Calculated properties

Within DFT-r2SCAN, the (100) surface plane of trirutile ZnSb2O6 is found to have a cation-site NH3 adsorption energy of -1.76 eV. The (131) surface plane of Ca5ZnO6 (space group C2/m) was studied in DFT-r2SCAN, where its cation-site NH3 adsorption energy equals -0.57 eV.